Crystal	Space group	System	Functional	Remark	Result
substitutional Zn on the Ir site at the Σ3 (112)[1-10] symmetric tilt grain boundary of CsCl-type IrAl	-	solute swapped for an Ir atom 1.4 Å from the plane of the boundary, one per 0.88 nm² of boundary area	DFT (r2SCAN)	not checked against measurements	segregation energy from a substitutional site in bulk IrAl (negative if bound) -0.87 eV
α-cristobalite SiO2(101) with a single-silanol density of 4.9 nm⁻²	-	band of the O-H stretch of hydrogen-bonded OH bonded to Ge (mixed with the O-H stretch of hydrogen-bonded OH bonded to Si; the lower in wavenumber of 2 such; one mode per cell) at the reacting site before the step Ge-O-H* + HfCl4 → Ge-O-HfCl3* + HCl (earlier: GeCl4 binds at O-H and loses Cl as HCl, then H2O replaces the grafted group's Cl with OH, releasing HCl (three times)), slab model with a cell area of 1.6 nm²	r2SCAN+rVV10	-	mean length of the stretching bonds 0.984 Å; Cartesian force constant between the bond's two atoms (along the bond) 39.5 eV/Å²; hydrogen-bond length from H to O 1.74 Å
Rh_6 on Si(111) terminated with 1 ML CH3, counted as one CH3 per top Si atom	-	lowest-energy structure found, unreacted with the surface	DFT (PBEsol)	the same calculation in r2SCAN+rVV10 missed its lab check; may include a change of the surface itself; an atom lies within the surface; the lowest form lies wholly beneath the top layer; a cluster reacted with the surface in this method; the flat form isn't level	binding energy per atom against isolated adatoms (positive if bound) 0.90 eV; energy to detach one atom as an isolated adatom 1.11 eV
Ru/o-ZrO2/Ru stack in short circuit ((111)-oriented Pca2_1 film, (0001)-oriented metal)	-	6 cation planes thick, hcp Ru strained to fit the film, abrupt single-domain model, polarization counted from cubic fluorite, with 1/2 N added for each outermost cation at its top interface, polarized toward the top interface	r2SCAN+rVV10	the same calculation in HSE06 missed its lab check	electron barrier (interface that the polarization points away from) 1.69 eV; electron barrier (interface that the polarization points toward) 2.04 eV; hole barrier (interface that the polarization points away from) 2.71 eV; hole barrier (interface that the polarization points toward) 2.36 eV
a free-standing (100) film of 6 cation layers cut from non-polar orthorhombic (Pbcn) ZrO2	-	indexed on a 5.0 × 5.6 × 5.2 Å cell, with 1 HF taken up on each face per 29 Å² cell	r2SCAN+rVV10	not checked against measurements; the Pbcn crystal isn't quite a minimum	mean bond length in cation layer 1 (counted from the surface, mean of both faces) 2.087 Å; mean bond length in cation layer 2 (counted from the surface, mean of both faces) 2.132 Å; mean bond length in cation layer 3 (counted from the surface, mean of both faces) 2.123 Å
indium zinc oxide (amorphous, 1 In per 1 Zn)	-	O atom (bonded to 1 In and 3 Zn; 2.94 Å from the defect) at an O vacancy holding one H (charge +1; as H on metal; the missing O was bonded to 3 In; nearest metals In at 1.9 Å, In at 2.3 Å, In at 2.6 Å, Zn at 3.3 Å and Zn at 3.3 Å)	LAK on r2SCAN geometries	such values missed their lab check; a learned potential made the glass; includes a lasting rearrangement of the glass	quadrupole coupling C_Q of ¹⁷O 1.89 MHz
NiCl2 on Al-terminated NiAl(100)	-	-	detailed balance with unit sticking on optB88-vdW//rev-vdW-DF2	the same calculation in rev-vdW-DF2 missed its lab check on binding energies	log10 of the desorption rate constant in s⁻¹ (200 °C) -41.2; log10 of the desorption rate constant in s⁻¹ (300 °C) -31.0; log10 of the desorption rate constant in s⁻¹ (400 °C) -23.9
gaseous La(OH)(OEt)2	-	name: diethoxo(hydroxo)lanthanum	ωB97X-D3(BJ)	-	shortest La-O distance (center to ligand) 2.187 Å; longest La-O distance (center to ligand) 2.195 Å; smallest O-La-O angle 113 degrees; largest O-La-O angle 117 degrees
the reaction CH3OH* → CH2OH* + H* on Ru(0001) precovered with 1.9 (Cp) per nm²	-	1.59 nm² cell	rev-vdW-DF2	this method missed its lab check on clean surfaces' barriers; the clean surface's cell may differ in width	energy of the transition state less that on the clean surface, both relative to the gas 0.20 eV
reaction SiH2Cl2* → SiHCl2* + H* on Si-terminated NbSi2(10-12) precovered with 7.8 CH3 per nm²	-	periodic surface cell of 1.53 square nanometres	RPBE//rev-vdW-DF2	the surface itself rearranges; it may split as it lands; the layer rearranges into a higher form than its reference, and a lower one may exist; may include a further rebuilding of the surface; the barrier may be far too high, as the top wasn't joined to the reactant; no saddle, as the path falls straight to the products; the reactant is unbound in this method, so this means little	energy of the proposed path's top above the adsorbed reactant 1.83 eV
O vacancy with added H near the Al2O3/GaN(0001) interface	-	4.8 Å deep in a-Al2O3 on Ga-face GaN (0001), interface 1	DFT (r2SCAN)	one site in one model; shallow levels aren't counted; the passivant doesn't stay bonded at the defect; includes a wider rearrangement of the stack	stable charge with the Fermi level at the VBM of GaN 3 e; stable charge with the Fermi level at the CBM of GaN 1 e
O at the Σ3(111)[1-10] symmetric tilt CTB of fcc Ir	-	on Ir sites, solute coverage 1.3 atoms/nm²	r2SCAN + Landauer transport	this method missed its lab check on pure metals' clean boundaries; may not be converged	specific resistance added to the clean boundary's 0.12 fΩ m²; specific resistance 0.218 fΩ m²; mean electron reflection probability 29.2 %; Landauer conductance per area 1.339 ×10¹⁵ S/m²
a-MgAl2O4	-	one triplet O2 molecule, at one cell's bottleneck, in a ring of 3 Al, 2 Mg and 5 O atoms, centred 1.61 Å from the nearest atom of the undisturbed glass, closest contact O to O 2.21 Å, at the transition state	r2SCAN+rVV10	a learned potential made the glass; bonds of the glass change; the search can miss sites where the gas takes an electron or reacts; for the intact gas, which may also react with the glass; the gas is partly an ion, which semilocal DFT favours; a lower path may be missing	Bader charge of the molecule -0.39 e; share of the free molecule's spin that stays on it 0.83; bond length in the molecule 1.258 Å; largest displacement of an atom of the glass 0.83 Å; strain energy of the glass 1.54 eV
h-boron nitride	P63/mmc	(C(B) + V(B)) complex, at the measured lattice, charge -1, spin 1/2, about Cs symmetry, nucleus: N with 2 B at 1.38 to 1.40 Å, 2.52 Å from the atom with the most spin	r2SCAN on HSE06 geometries	in a test radical the isotropic part was over 25% off the all-electron value	isotropic ¹⁴N hyperfine coupling a 99.4 MHz; axial ¹⁴N hyperfine coupling b (A∥ = a + 2b) 21.2 MHz
amorphous In-Ga-Zn oxide (In:Ga:Zn = 3:2:1)	-	H atom (of a hydroxyl; nearest O at 0.980 and 1.83 Å; its O has Zn at 2.00 Å (which has 4 O), In at 2.26 Å (5 O), In at 2.34 Å (6 O)) at interstitial H (charge -1; as a hydroxyl; nearest metals In at 2.4 Å, Zn at 2.4 Å, In at 2.5 Å, Ga at 2.6 Å and In at 3.1 Å)	DFT (r2SCAN)	such values missed their lab check, which had only other elements; a learned potential made the glass; metals trap two of the electrons, and in HSE06 such forms are almost never as stable as charge +1	quadrupole coupling C_Q of ²H 0.248 MHz; field-gradient asymmetry η 0.04
sinoite (disilicon dinitride oxide)	-	substitutional vanadium on the silicon site, M_tot = 2 μ_B at q = -1, M_tot = 3 μ_B at q = -2	hybrid DFT (HSE06)	-	mass-weighted displacement ΔQ between the charge states (-1/-2) 2.13 amu^½ Å; largest displacement of an atom between the charge states (-1/-2) 0.33 Å